Simulation summary

formula & system & method & remark & result \\
\hline
reaction CH3N* → CH2N* + H* on Si-terminated ZrSi2(021) (axes c < a < b) & - & harmonic transition-state theory on r2SCAN+rVV10//rev-vdW-DF2 & the same calculation in rev-vdW-DF2 missed its lab check on barriers & log10 k$_{fwd}$ (s⁻¹) at 200 °C 4.4; log10 k$_{fwd}$ (s⁻¹) at 300 °C 5.9; log10 k$_{fwd}$ (s⁻¹) at 400 °C 6.9; log10 of the reverse rate constant in s⁻¹ at 300 °C, per site at unit coverages 6.9 \\
the reaction 3 MoCl4(g) + 1/2 Si2Cl6(g) + 15/2 H2(g) → Mo3Si(s) + 15 HCl(g) & - & CCSD(T) with measured sublimation enthalpies and rev-vdW-DF2's formation energy of the solid & - & reaction enthalpy at 298 K -1.13 eV \\
Cu(111) (clean surface) & C atom (bonded to 2 H, N and C) of intact adsorbed BuNH2, adsorption density 1.14 nm⁻² & r2SCAN on r2SCAN+rVV10 geometries & the hole is probably overscreened in this small cell & Bader charge of C with the core hole (hole charge included) -0.78 e; change in adsorbate Bader electron population from the ground state to the core-hole state (overestimates electron transfer) 0.39 \\
Si(100)-(2×1), with one H on each dimer atom & reaction SiH2I2 → SiH2I* + I* (opening one of the surface's Si-Si bonds), 1.18 nm² cell, gas at 10 Pa & transition-state theory on rev-vdW-DF2//r2SCAN+rVV10 & this method missed its lab check on sticking probabilities; with estimated vibrations & log10[k(250 °C)/s⁻¹] for the adsorbed precursor state reacting -3.4 \\
Ge-I & substitutional osmium atom (Os$_{\mathrm{Ge}}$), total spin moment of 0 μB in the 0 charge state and 1 μB in the -1 charge state & HISS & from an extrapolated curve; such barriers missed their lab check, and real ones can be far lower & classical electron capture barrier at charge 0 from the configuration coordinate diagram 0.00 eV; hole capture barrier E$_b$ (classical, CCD, initial charge state q = -1) 2.37 eV \\
OH⁻-mediated Si–O bond scission in the SiO$_2$ model cluster Si(OH)$_3$-OSiH$_3$ in water & 1 further explicit water, etchant at 1 mol/L, associative path & LC-ωPBE-D3(BJ)/SMD//B3LYP-D4 & this method missed its lab check; with so few waters the separated reactants lie too high, so the etchant seems too reactive & Gibbs free energy barrier at 25 °C (largest rise from the reactants or any preceding minimum) 51.8 kJ mol⁻¹; common logarithm of the transition-state theory (TST) rate per bond per second in 1 molar etchant at 25 °C 3.7 \\
fluorinated bixbyite In2O3(111), with 3.4 F per nm² & reaction InBr2* + F* + SiBr4(g) → InBr3* + SiFBr3(g) at a top In atom (originally bonded to 3 O and 3 F), 1.78 nm² cell & RPBE//r2SCAN+rVV10 & not checked against measurements; a state may be metastable & energy change on ligand uptake -0.60 eV \\
hydroxylated (-111) face of monoclinic-phase HfO$_2$ with singly coordinated OH at 2.3 nm⁻², bridging OH at 2.3 nm⁻² and molecular H$_2$O at 2.3 nm⁻² & band of the O-H stretch of OH bonded to Hf (3 modes per cell), 1.3 nm² per periodic cell & r2SCAN+rVV10 & - & ⟨d⟩ of the stretching bonds 0.962 Å; k$_∥$ (Cartesian, interatomic, along the bond) 49.4 eV/Å² \\
initially bare AlN(10-10), after adsorbing 6.5 HCl per nm² & removal of one surface atom as AlCl3(g), 0.93 nm² cell & rev-vdW-DF2//r2SCAN+rVV10 & not checked against measurements; an upper bound & E$_{rem}$, lowest value among the sites found, any ligands sourced from the surface 5.99 eV \\
gaseous TaOI2 & name: diiodooxotantalum & binary-encounter-Bethe (BEB) theory on Hartree-Fock orbitals with an ωB97M-V threshold & not checked against measurements; Hartree-Fock's electronic state may differ from DFT's & total electron-impact ionization cross section at 10 eV 0.135 Å²; total electron-impact ionization cross section at 12 eV 0.921 Å²; total electron-impact ionization cross section at 15 eV 3.51 Å²; total electron-impact ionization cross section at 20 eV 7.46 Å²; total electron-impact ionization cross section at 30 eV 11.9 Å²; total electron-impact ionization cross section at 50 eV 14.7 Å² \\
gaseous WO2Cl⁺ & cation of: chlorodioxotungsten & ωB97M-V//ωB97X-D3(BJ) & - & spin multiplicity of the lowest electronic state 1 \\
near-interface N vacancy in Si$_2$N$_2$O/Si(001) & 0.4 Å into the Si from interface 2, at a site bonded to 3 Si & HSE06 & one site in one model; this method missed its lab check & isotropic part of the 29Si hyperfine tensor at the atom with the largest spin, charge state 0 -559.0 MHz \\
third intermediate in the aqueous cleavage of the Si-O bond of Si(NHSiH3)(OSiH3)(OH)-OSiH3 (a cluster model of silicon oxynitride) by HF & 3 further explicit waters, etchant at 1 mol/L, associative path; at this point: adduct & B3LYP-D4/C-PCM & - & Si(central)–O(leaving) bond length 1.896 Å; new-bond length d(Si–F) 1.711 Å; entering group–reaction centre–leaving group bond angle 178 deg \\
a-Y$_2$Si$_2$O$_7$ & reaction Si-O + H2O → Si-OH + H-O of one molecule with one Si-O bond, 2 typical bonds, averaged & r2SCAN+rVV10 & barely checked against measurements; a learned potential made the glass; probably about 0.2 eV too low, to judge by coupled cluster on molecules; the search is unsure in glasses with a metal; many such bonds gave no path; the molecule may have easier ways to react; includes the molecule's move from another atom, where it may react more easily; at some sites a higher saddle may lie on the way & E$_a$ (from the molecule's lowest state next to the bond) 1.07 eV \\
a-InGaZnO$_4$ (cooling rate 270 K/ps) & Ga atom (bonded to 5 O; 3.85 Å from the defect) at an O vacancy (charge +2; the missing O was bonded to 2 In and 2 Zn; nearest metals In at 2.2 Å, In at 2.4 Å, Zn at 2.7 Å, Zn at 2.9 Å and Zn at 3.1 Å) & HSE06 on r2SCAN geometries & such values missed their lab check; a learned potential made the glass & ⁷¹Ga quadrupole coupling constant (C_Q) 15.2 MHz \\
the aqueous equilibrium [Pb(H2O)6]²⁺ + C2H4O7P2⁴⁻ ⇌ [Pb(C2H4O7P2)(H2O)]²⁻ + 5 H2O & ligand, in any protonation state: 1-hydroxyethane-1,1-diphosphonate & ωB97M-V/SMD//B3LYP-D4 with no outer waters & this method missed its lab check; the method's mean absolute error on like measurements is 8.1 log units & base-10 logarithm of the binding constant K at 25 °C 33.2; Δ$_r$G° at 25 °C -189.7 kJ mol⁻¹ \\